transition-state theory on optB88-vdW//r²SCAN+rVV10 (no better than guessing on published processes) predicts that the initial uptake of (cyclopentadienyl)tris(dimethylamido)hafnium with no inhibitor on Si(100)-(2×1), with one OH and one H on each dimer, and every OH on the same side of the row versus amorphous SiO2 with 4.1 OH per nm² (precursor at 10 Pa) (remark: r2SCAN+rVV10 missed its lab check on sticking probabilities; first steps on ideal surfaces, not a film's selectivity; one patch of a glass that a learned potential made; the slab has a lower form; this approach missed its lab check on selectivity) has a common logarithm of the uptake-rate ratio hydroxylated Si/SiO₂ at 150 °C of 0.0, a common logarithm of the uptake-rate ratio hydroxylated Si/SiO₂ at 250 °C of 0.0 and a common logarithm of the uptake-rate ratio hydroxylated Si/SiO₂ at 350 °C of 0.0.